Simulation summary

In2Ti2O7 (Fd-3m) by HSE06 -> computed band gap 2.06 eV
Hf5NbN6 (C2/m) by r2SCAN -> computed band gap 0.00 eV
Ag2Au2SiSe4 (C2) by r2SCAN+rVV10 -> energy above competing phases 31 meV/atom
BeAl4S7 (C2) by r2SCAN -> magnetic moment 0.00 μB/atom
MgS2 (Pa-3) by r2SCAN -> formation energy -1.12 eV/atom
Ba2ZnSe3 (Pnma), (110) surface by r2SCAN+rVV10 -> surface energy 0.63 J/m2
Hg4Sb2ONF12 (F-43m) by r2SCAN+rVV10 -> computed band gap 0.00 eV
ReIrSi3 (Pbcn) by r2SCAN -> density 10.80 g/cm³, energy above competing phases 33 meV/atom, cohesive energy 6.25 eV/atom